Formula	Symmetry	System	Functional	Remark	Result
cubic Sc6Al2O	Fm-3m	point defect S(O), 1 in 4	r²SCAN	-	electronic density of states near the Fermi level (within about 0.4 eV) 0.952 states/eV per atom
Zr10CrSb4As	C2	neutral Zr vacancy (6-fold site), 32-atom cell	MGGAC	doubtful: the average over energy may be far from the value at the Fermi level itself, and can even change the other way	electronic density of states near the Fermi level (within about 0.4 eV) 0.744 states/eV per atom
orthorhombic Mo3CoNi2Si3(100) surface	Imm2	7.4 Å film	GGA-PBEsol	-	surface energy σ 2.06 J m-2
monoclinic PbSnSSe(010) surface	Cm	18.8 Å film	HSE	-	IP 4.66 eV